Simulation summary

| Compound | Functional | Remark | Segregation energy relative to the most stable site in bulk Ru (negative = favourable) [eV] |
|---|---|---|---|
| C diffusion along the Σ7 (0001) twist grain boundary in hcp Ru | RPBE | the same calculation in r2SCAN missed its lab check | -1.21 |